{"compound": "ZrMoN2", "space_group": "P-6m2", "system": "B replacing N, 1 in 18", "method": "r2SCAN+D3(BJ)", "substitution energy [eV]": 1.07}
{"compound": "InGaZnO4", "space_group": "R3m", "system": "Al replacing Zn, 1 in 4", "method": "RPBE", "substitution energy [eV]": -2.45}
{"compound": "ordered GaTe0.25Se0.75", "space_group": "P3m1", "system": "Br replacing Se (site 1 of 3), under +2.4% of biaxial strain in the (0001) plane, 1 in 12", "method": "r2SCAN+rVV10", "remark": "doubtful: it includes the strain energy of another functional's geometry", "substitution energy [eV]": 0.78}
{"compound": "ordered Ge0.125Si0.875", "space_group": "Pm", "system": "P replacing Si (site 7 of 7), 1 in 28", "method": "DFT (r2SCAN)", "substitution energy [eV]": 0.40}
{"compound": "Ga3AlN4", "space_group": "P3m1", "system": "Ge substituting for N (site 3 of 4), 1 in 16", "method": "PBE+D2", "remark": "doubtful: it includes the strain energy of another functional's geometry", "substitution energy [eV]": 5.16}
{"compound": "ZrMoS4", "space_group": "P-6m2", "system": "As replacing S (next to 3 Zr), 1 in 16", "method": "PBE+D3(BJ)", "substitution energy [eV]": 2.47}
{"compound": "ordered AlP0.75Sb0.25", "space_group": "P1", "system": "Si replacing P (site 2 of 3), 1 in 12", "method": "DFT (r2SCAN)", "substitution energy [eV]": 2.41}
{"compound": "NiS2O8", "space_group": "R3", "system": "Cl replacing O (site 4 of 8), 1 in 24", "method": "DFT-PBEsol", "substitution energy [eV]": 0.49}
{"compound": "ZnSnP2", "space_group": "P-4m2", "system": "Te replacing P, 1 in 16", "method": "DFT-PBEsol", "remark": "doubtful: it includes the strain energy of another functional's geometry", "substitution energy [eV]": 0.73}
{"compound": "Pb3SSeTe", "space_group": "P3m1", "system": "Sb replacing Te, 1 in 4", "method": "DFT-PBE", "remark": "doubtful", "substitution energy [eV]": 1.47}
{"compound": "HfTiSi4", "space_group": "Amm2", "system": "Zr substituting for Hf, 1 in 9", "method": "DFT-PBE", "substitution energy [eV]": -0.29}
{"compound": "ordered Hf0.25Zr0.25Ti0.5O2", "space_group": "Pmm2", "system": "In replacing Ti (site 1 of 2), 1 in 4", "method": "vdW-DF-cx", "remark": "doubtful: it includes the strain energy of another functional's geometry", "substitution energy [eV]": 7.22}
{"compound": "GeSi2O6", "space_group": "C2", "system": "Ga substituting for Si, 1 in 8", "method": "DFT-PBEsol", "substitution energy [eV]": 5.80}
{"compound": "In3Ga2AlN6", "space_group": "Cm", "system": "Si substituting for Ga (site 1 of 2), 1 in 6", "method": "DFT-PBEsol", "substitution energy [eV]": -0.79}
{"compound": "Pd2Si", "space_group": "Fm-3m", "system": "Au replacing Pd, 1 in 16", "method": "MACE-MPA-0 (machine-learned potential)", "substitution energy [eV]": 1.09}
{"compound": "B20 CoSi", "space_group": "P213", "system": "Sn replacing Si, 1 in 16", "method": "MACE-MPA-0 (machine-learned potential)", "substitution energy [eV]": 2.46}